Calculated properties

aqueous conversion of [Ca(C2H3O2)(OH)(H2O)4] (distorted capped octahedral, singlet, ligand bound by 2 carboxyl O) to [Ca(C2H3O2)(OH)(H2O)5] (capped trigonal prismatic, singlet, ligand bound by 1 carboxyl O), balanced by liquid water; ligand, in any protonation state: acetate by ωB97M-V/SMD//B3LYP-D4 with no outer waters (remark: not checked against measurements) -> standard Gibbs energy change at 25 °C 7.4 kJ/mol
the aqueous conversion of [Ce(C6H6O7)(H2O)6]⁺ (capped square antiprismatic, doublet, ligand bound by 1 alcohol OH and 2 carboxyl O, protonated at carboxyl O and coordinated alcohol O) to [Ce(C6H6O7)(H2O)5]⁺ (dodecahedral, doublet, ligand bound by 1 alcohol OH and 2 carboxyl O, protonated at carboxyl O and coordinated alcohol O), balanced by liquid water; ligand, in any protonation state: citrate by ωB97M-V/SMD//B3LYP-D4 with no outer waters (remark: not checked against measurements) -> standard Gibbs energy change at 25 °C 3.1 kJ/mol
the aqueous conversion of [Te(C4H4O6)(OH)2] (seesaw, singlet, ligand bound by 1 alcohol O and 1 carboxyl O, protonated at alcohol O and carboxyl O) to [Te(C4H4O6)(OH)2(H2O)2] (octahedral, singlet, ligand bound by 1 alcohol O and 1 carboxyl O, protonated at alcohol O and carboxyl O), balanced by liquid water; ligand, in any protonation state: L-tartrate by LC-ωPBE-D3(BJ)/SMD//B3LYP-D4 with no outer waters (remark: not checked against measurements) -> standard Gibbs energy change at 25 °C 24.8 kJ/mol
the aqueous conversion of [CeF2(OH)(H2O)5]⁺ (dodecahedral, singlet) to [CeF2(OH)(H2O)4]⁺ (capped trigonal prismatic, singlet), balanced by liquid water by PBE0-D3(BJ)/SMD//B3LYP-D4 with no outer waters (remark: not checked against measurements) -> standard Gibbs energy change at 25 °C -6.2 kJ/mol
aqueous conversion of [Hf(C4H3O6)(H2O)5]⁺ (dodecahedral, singlet, ligand bound by 1 alcohol O and 2 carboxyl O, protonated at alcohol O) to [Hf(C4H3O6)(H2O)4]⁺ (capped octahedral, singlet, ligand bound by 1 alcohol O and 2 carboxyl O, protonated at alcohol O), balanced by liquid water; ligand, in any protonation state: L-tartrate by PBE0-D3(BJ)/SMD//B3LYP-D4 with no outer waters (remark: not checked against measurements) -> standard Gibbs energy change at 25 °C -3.0 kJ/mol
aqueous conversion of [Ru(NO3)(OH)3(H2O)2] (octahedral, triplet, ligand bound by 1 O) to [Ru(NO3)(OH)3(H2O)2] (octahedral, singlet, ligand bound by 1 O), ligand, in any protonation state: nitrate by ωB97M-V/SMD//B3LYP-D4 with no outer waters (remark: not checked against measurements) -> standard Gibbs energy change at 25 °C 8.3 kJ/mol
aqueous conversion of [Au(SO4)2(H2O)2]⁻ (square planar, singlet, ligand bound by 2 sulfuryl O) to [Au(HSO4)(SO4)(OH)(H2O)]⁻ (square planar, singlet, ligand bound by 2 sulfuryl O, protonated at sulfuryl O), balanced by liquid water; ligand, in any protonation state: sulfate by ωB97M-V/SMD//B3LYP-D4 with no outer waters (remark: not checked against measurements) -> standard Gibbs energy change at 25 °C -2.4 kJ/mol
aqueous conversion of [Cd(C2H4NO2)(OH)(H2O)4] (octahedral, singlet, ligand bound by 1 amine N) to [Cd(C2H4NO2)(OH)(H2O)] (tetrahedral, singlet, ligand bound by 1 amine N and 1 carboxyl O), balanced by liquid water; ligand, in any protonation state: glycinate by ωB97M-V/SMD//B3LYP-D4 with no outer waters (remark: not checked against measurements) -> standard Gibbs energy change at 25 °C -27.3 kJ/mol
the aqueous conversion of [Ga(C6H12NO4)(H2O)2]²⁺ (octahedral, singlet, ligand bound by 2 alcohol OH, 1 amine N and 1 carboxyl O, protonated at coordinated alcohol O ×2) to [Ga(C6H12NO4)(H2O)3]²⁺ (octahedral, singlet, ligand bound by 1 alcohol OH, 1 amine N and 1 carboxyl O, protonated at alcohol O and coordinated alcohol O), balanced by liquid water; ligand, in any protonation state: bicinate by ωB97M-V/SMD//B3LYP-D4 with 12 explicit outer waters and a learned potential's vibrations (remark: not checked against measurements; unsure by about 10 kJ/mol) -> standard Gibbs energy change at 25 °C 22.0 kJ/mol
aqueous conversion of [Co(C2H2N3)(C2H3N3)(H2O)4]⁺ (octahedral, quartet, ligand bound by 2 ring N, protonated at ring N) to [Co(C2H3N3)2(OH)(H2O)]⁺ (tetrahedral, quartet, ligand bound by 2 ring N, protonated at ring N ×2), balanced by liquid water; ligand, in any protonation state: 1,2,4-triazole by LC-ωPBE-D3(BJ)/SMD//B3LYP-D4 with no outer waters (remark: not checked against measurements) -> standard Gibbs energy change at 25 °C 1.0 kJ/mol
the aqueous conversion of [Ge(C2H4O2)(OH)4]²⁻ (octahedral, singlet, ligand bound by 2 alcohol O) to [Ge(C2H5O2)(OH)5]²⁻ (octahedral, singlet, ligand bound by 1 alcohol O, protonated at alcohol O), balanced by liquid water; ligand, in any protonation state: ethylene glycol by LC-ωPBE-D3(BJ)/SMD//B3LYP-D4 with no outer waters (remark: not checked against measurements) -> standard Gibbs energy change at 25 °C 28.3 kJ/mol
the aqueous conversion of [Ce(NO3)(OH)(H2O)6]²⁺ (distorted capped square antiprismatic, singlet, ligand bound by 2 O) to [Ce(NO3)(OH)(H2O)5]²⁺ (square antiprismatic, singlet, ligand bound by 2 O), balanced by liquid water; ligand, in any protonation state: nitrate by LC-ωPBE-D3(BJ)/SMD//B3LYP-D4 with no outer waters (remark: not checked against measurements) -> standard Gibbs energy change at 25 °C 2.5 kJ/mol
aqueous conversion of [Ti(C6H13NO3)(OH)2] (distorted octahedral, singlet, ligand bound by 2 alcohol O, 1 alcohol OH and 1 amine N, protonated at coordinated alcohol O) to [Ti(C6H12NO3)(OH)(H2O)] (octahedral, singlet, ligand bound by 3 alcohol O and 1 amine N), balanced by liquid water; ligand, in any protonation state: triethanolamine by PBE0-D3(BJ)/SMD//B3LYP-D4 with no outer waters (remark: not checked against measurements) -> standard Gibbs energy change at 25 °C 1.9 kJ/mol
aqueous conversion of [Ce(C4H5O6)(H2O)6]²⁺ (square antiprismatic, doublet, ligand bound by 1 alcohol OH and 1 carboxyl O, protonated at alcohol O, carboxyl O and coordinated alcohol O) to [Ce(C4H5O6)(H2O)8]²⁺ (tricapped trigonal prismatic, doublet, ligand bound by 1 carboxyl O, protonated at alcohol O ×2 and carboxyl O), balanced by liquid water; ligand, in any protonation state: L-tartrate by r2SCAN-D4/SMD//B3LYP-D4 with no outer waters (remark: not checked against measurements; Ce's f orbital was held fixed, which can move it by several kJ/mol) -> standard Gibbs energy change at 25 °C 3.3 kJ/mol
aqueous conversion of [VO2(C2H5NO2)2(H2O)]⁺ (trigonal bipyramidal, singlet, ligand bound by 2 carboxyl O, protonated at amine N ×2) to [VO(C2H5NO2)2(OH)2(H2O)]⁺ (octahedral, singlet, ligand bound by 2 carboxyl O, protonated at amine N ×2), balanced by liquid water; ligand, in any protonation state: glycinate by r2SCAN-D4/SMD//B3LYP-D4 with no outer waters (remark: not checked against measurements) -> standard Gibbs energy change at 25 °C -4.4 kJ/mol
aqueous conversion of [MoO2(C7H4O3)(OH)(H2O)]⁻ (distorted octahedral, singlet, ligand bound by 1 carboxyl O and 1 phenolic O) to [MoO2(C7H4O3)(OH)]⁻ (trigonal bipyramidal, singlet, ligand bound by 1 carboxyl O and 1 phenolic O), balanced by liquid water; ligand, in any protonation state: salicylate by LC-ωPBE-D3(BJ)/SMD//B3LYP-D4 with no outer waters (remark: not checked against measurements) -> standard Gibbs energy change at 25 °C -7.7 kJ/mol
aqueous conversion of [Mg(C6H4O2)(OH)(H2O)2]⁻ (trigonal bipyramidal, singlet, ligand bound by 2 phenolic O) to [Mg(C6H4O2)(OH)(H2O)4]⁻ (octahedral, singlet, ligand bound by 1 phenolic O), balanced by liquid water; ligand, in any protonation state: catecholate by ωB97M-V/SMD//B3LYP-D4 with no outer waters (remark: not checked against measurements) -> standard Gibbs energy change at 25 °C 34.5 kJ/mol
aqueous conversion of [Hg(C3H2O4)2(H2O)]²⁻ (distorted seesaw, singlet, ligand bound by 3 carboxyl O) to [Hg(C3H2O4)2]²⁻ (tetrahedral, singlet, ligand bound by 4 carboxyl O), balanced by liquid water; ligand, in any protonation state: malonate by r2SCAN-D4/SMD//B3LYP-D4 with no outer waters (remark: not checked against measurements) -> standard Gibbs energy change at 25 °C 6.8 kJ/mol
aqueous conversion of [VO(H2PO4)(H2O)4]⁺ (distorted octahedral, doublet, ligand bound by 1 phosphoryl O, protonated at phosphoryl O ×2) to [VO(H2PO4)(H2O)3]⁺ (square pyramidal, doublet, ligand bound by 1 phosphoryl O, protonated at phosphoryl O ×2), balanced by liquid water; ligand, in any protonation state: phosphate by LC-ωPBE-D3(BJ)/SMD//B3LYP-D4 with no outer waters (remark: not checked against measurements) -> standard Gibbs energy change at 25 °C 2.9 kJ/mol
the aqueous conversion of [Hf(C2H4NO2)(C2H5NO2)(OH)(H2O)3]²⁺ (pentagonal bipyramidal, singlet, ligand bound by 1 amine N and 2 carboxyl O, protonated at amine N) to [Hf(C2H4NO2)(C2H5NO2)(OH)(H2O)4]²⁺ (dodecahedral, singlet, ligand bound by 1 amine N and 2 carboxyl O, protonated at amine N), balanced by liquid water; ligand, in any protonation state: glycinate by r2SCAN-D4/SMD//B3LYP-D4 with no outer waters (remark: not checked against measurements) -> standard Gibbs energy change at 25 °C 12.5 kJ/mol
aqueous conversion of [Ti(C3H2O4)2(OH)(H2O)]⁻ (octahedral, singlet, ligand bound by 4 carboxyl O) to [Ti(C3H2O4)2(OH)]⁻ (square pyramidal, singlet, ligand bound by 4 carboxyl O), balanced by liquid water; ligand, in any protonation state: malonate by r2SCAN-D4/SMD//B3LYP-D4 with no outer waters (remark: not checked against measurements) -> standard Gibbs energy change at 25 °C 14.4 kJ/mol
aqueous conversion of [Sr(H3SiO4)(OH)(H2O)6] (distorted dodecahedral, singlet, ligand bound by 1 OH, protonated at O ×2 and coordinated O) to [Sr(H2SiO4)(H2O)6] (dodecahedral, singlet, ligand bound by 2 O, protonated at O ×2), balanced by liquid water; ligand, in any protonation state: silicate by ωB97M-V/SMD//B3LYP-D4 with no outer waters (remark: not checked against measurements) -> standard Gibbs energy change at 25 °C -1.0 kJ/mol
aqueous conversion of [La(C2H3O2)(OH)(H2O)7]⁺ (capped square antiprismatic, singlet, ligand bound by 1 carboxyl O) to [La(C2H3O2)(OH)(H2O)6]⁺ (dodecahedral, singlet, ligand bound by 1 carboxyl O), balanced by liquid water; ligand, in any protonation state: acetate by r2SCAN-D4/SMD//B3LYP-D4 with no outer waters (remark: not checked against measurements) -> standard Gibbs energy change at 25 °C 2.6 kJ/mol
aqueous conversion of [Sr(C4H4O6)(OH)(H2O)5]⁻ (distorted pentagonal bipyramidal, singlet, ligand bound by 1 carboxyl O, protonated at alcohol O ×2) to [Sr(C4H4O6)(OH)(H2O)3]⁻ (capped trigonal prismatic, singlet, ligand bound by 2 alcohol OH and 1 carboxyl O, protonated at coordinated alcohol O ×2), balanced by liquid water; ligand, in any protonation state: L-tartrate by r2SCAN-D4/SMD//B3LYP-D4 with no outer waters (remark: not checked against measurements) -> standard Gibbs energy change at 25 °C 3.2 kJ/mol